First-principles data

formula  symmetry  system  functional  remark  result
interstitial Ir atom in Si-rich hydrogenated amorphous silicon nitride (a-SiN:H) containing 13 at.% H  -  charge +1, Fermi level at mid-gap, mean over cells' lowest sites  DFT-r2SCAN  not checked against measurements; the glass is a bond-switching model; the glass settled further in some cells  solution energy relative to bulk Ir 0.85 eV; solution energy relative to a free iridium atom -6.26 eV
ruthenium(IV) oxide  P42/mnm  S_i, most stable site, S next to 3 O, host Ru displaced off the lattice sites, S taken from S2 gas  RPBE on rescaled r2SCAN geometries  not checked against measurements; run without spin, though r2SCAN would give the crystal moments  solution energy without ZPE correction 3.18 eV; dissolution energy with r2SCAN zero-point correction 3.28 eV
titanium diboride  P6/mmm  Be_B  PBEsol on r2SCAN geometries  not checked against measurements; may not be converged with the cell's size  dissolution energy of Be with elemental bulk Be and B as reference states 1.40 eV
titanium silicon carbide  P63/mmc  O at a vacancy trap on the Si sublattice, O next to 3 Ti, including the vacancy's formation, O taken from H2O with release of H2, removed Si referred to the pure element  PBEsol on rescaled r2SCAN geometries  not checked against measurements  solution energy without ZPE correction 1.21 eV; dissolution energy with r2SCAN zero-point correction 1.00 eV
one Ir interstitial in hydrogenated amorphous silicon carbide, a-SiC:H, at 42% H  -  charge 0, mean over cells' lowest sites  PBEsol on r2SCAN geometries  not checked against measurements; the glass is a bond-switching model; charge or spin leaves the guest in some cells  solution energy relative to bulk Ir 0.98 eV; solution energy relative to a free iridium atom -7.39 eV
Al1 Mo3  Pm-3n  La_Al, rich limits set by the pure elements or spontaneous vacancies, ignoring other compounds  optB86b-vdW on r2SCAN geometries  not checked against measurements  heat of solution of bulk lanthanum at the Mo-rich limit 4.23 eV; heat of solution of bulk lanthanum at the Al-rich limit 5.14 eV
hafnium  P63/mmc  Pt_Hf  optB86b-vdW on r2SCAN geometries  not checked against measurements  solution energy of Pt relative to bulk Pt -1.22 eV
BSG (Si30B8O72, B:Si = 4:15)  -  one N2 molecule, at one cell's lowest site, centred 3.16 Å from the nearest atom of the undisturbed glass, closest contact N to O 3.08 Å  r2SCAN+rVV10  not checked against measurements; the glass is a bond-switching model  energy of solution from the gas phase (negative if energetically favourable) -0.32 eV; zero-point energy (ZPE) contribution to the energy of solution 0.03 eV
N3 Ta4  I4/mmm  Al_Ta, vacancy-ordered rock-salt structure, the lowest of the inequivalent sites  DFT-r2SCAN  not checked against measurements; the ideal crystal is unstable in this method  dissolution energy of Al with elemental bulk Al and Ta as reference states 0.78 eV
tantalum nitride  P-6m2  Mn_i  PBEsol on r2SCAN geometries  not checked against measurements  solution energy of Mn relative to bulk Mn 7.56 eV
titanium disilicide  Fddd  Be_Ti  RPBE on r2SCAN geometries  not checked against measurements  dissolution energy of Be with elemental bulk Be and Ti as reference states 3.66 eV
interstitial Cr in amorphous InGaZnO4  -  charge +4, Fermi level at mid-gap, mean over cells' lowest sites  DFT-r2SCAN  not checked against measurements; a learned potential made the glass  solution energy relative to bulk Cr -3.74 eV; solution energy relative to a free chromium atom -7.23 eV
IrSi  Pnma  Ta on Si's site, rich limits set by the pure elements or spontaneous vacancies, ignoring other compounds  PBEsol on r2SCAN geometries  not checked against measurements  heat of solution of bulk tantalum at the Ir-rich limit 0.05 eV; heat of solution of bulk tantalum at the Si-rich limit 1.51 eV
OsAl  Pm-3m  Li on Os's site  RPBE on r2SCAN geometries  not checked against measurements  dissolution energy of Li with elemental bulk Li and Os as reference states 0.32 eV
nickel disilicide  Fm-3m  Bi_Si, rich limits set by the pure elements or spontaneous vacancies, ignoring other compounds  optB86b-vdW on r2SCAN geometries  not checked against measurements  heat of solution of bulk bismuth at the Ni-rich limit 2.21 eV; heat of solution of bulk bismuth at the Si-rich limit 2.70 eV
tungsten mononitride  Pm-3m  S at a vacancy trap on the W sublattice, S next to 3 W and 3 N, host N displaced off the lattice sites, including the vacancy's formation, S taken from S2 gas, removed W referred to the pure element  r2SCAN+rVV10 on rescaled r2SCAN geometries  not checked against measurements  solution energy without ZPE correction 2.65 eV; dissolution energy with r2SCAN zero-point correction 2.70 eV
ruthenium monosilicide  Pm-3m  Rh_Ru, rich limits set by the pure elements or spontaneous vacancies, ignoring other compounds  optB86b-vdW on r2SCAN geometries  not checked against measurements  heat of solution of bulk rhodium at the Ru-rich limit -0.38 eV; heat of solution of bulk rhodium at the Si-rich limit -0.98 eV
interstitial W in amorphous Si4O5N2  -  charge +3, Fermi level at mid-gap, mean over cells' lowest sites  DD-PBE0 on r2SCAN geometries  not checked against measurements; a learned potential made the glass  solution energy relative to a free tungsten atom 0.16 eV
trinickel silicide  Pm-3m  Mn_Si  optB86b-vdW on r2SCAN geometries  not checked against measurements  dissolution energy of Mn with elemental bulk Mn and Si as reference states 1.83 eV
interstitial Hf in amorphous W36Si14N50  -  relaxed from the largest voids, mean over sites  DFT-r2SCAN  not checked against measurements; a learned potential made the glass; an estimate, as the glass settled further at some sites  solution energy relative to bulk Hf -2.79 eV
titanium monosilicide  Pnma  Nb_i  RPBE on r2SCAN geometries  not checked against measurements; it pushes an atom of Ti off its site  solution energy of Nb relative to bulk Nb 4.97 eV
Pd2Si  P-62m  Ni on Si's site, the lowest of the inequivalent sites, rich limits set by the pure elements or spontaneous vacancies, ignoring other compounds  optB86b-vdW on r2SCAN geometries  not checked against measurements  heat of solution of bulk nickel at the Pd-rich limit 0.14 eV; heat of solution of bulk nickel at the Si-rich limit 2.16 eV
vanadium aluminum carbide  P63/mmc  Pt_i  optB86b-vdW on r2SCAN geometries  not checked against measurements  solution energy of Pt relative to bulk Pt 1.64 eV
single Ir impurity atom in amorphous BN with sp² bonding  -  charge -1, Fermi level at mid-gap, mean over cells' lowest sites  DD-PBE0 on r2SCAN geometries  not checked against measurements; the glass is a bond-switching model; the glass settled further in some cells  solution energy relative to a free iridium atom -4.05 eV